Calculated properties

compound & case & theory & result \\
\hline
A-lanthanum oxide & nearest-neighbor Al_La–Hᵢ pair, charge state +1, C1 symmetry, close to Cs & r2SCAN & length of the defect's H-O bond 0.973 Å; H···A distance (A = nearest acceptor faced by the defect H, here O) 2.209 Å; mean Al–O distance (defect Al to 4 O neighbours) 1.794 Å; total spin magnetic moment 0 Bohr magnetons \\
ferroelectric orthorhombic hafnium oxide & nearest-neighbor V_Hf–Hᵢ pair, charge state -1, C1 symmetry & HSE06 at r2SCAN's lattice & length of the defect's H-O bond 0.973 Å; H···A distance (A = nearest acceptor faced by the defect H, here O) 2.067 Å; O–O bond length at the defect 1.455 Å \\